Simulation summary

1. amorphous SiO2 with 4.1 OH per nm², inhibitor layer of HCOOH (bound by HCOOH + OH* → CHO2* + H2O), 1.45 nm² cell: optB88-vdW//r2SCAN+rVV10 (remark: r2SCAN+rVV10 missed its lab check on layers' densities and losses; one patch of a glass that a learned potential made; the full layer is unfavourable at 200 °C and 100 Pa; the slab has a lower form) reaction energy per added molecule (from 3.4 to 4.1 per nm²) 0.41 eV
2. layer of atomic O on the Si-terminated IrSi(011) surface, axes b < a < c, 5.1 O atoms/nm²: BEEF-vdW on rescaled rev-vdW-DF2 geometries (remark: the same calculation in rev-vdW-DF2 missed its lab check on pure metals; the layer reconstructs the surface, and other reconstructions may be lower; metastable, as a structure with a displaced host atom lies lower) mean adsorption energy per O atom (O taken from gaseous H2O minus H2, negative if exothermic) -0.11 eV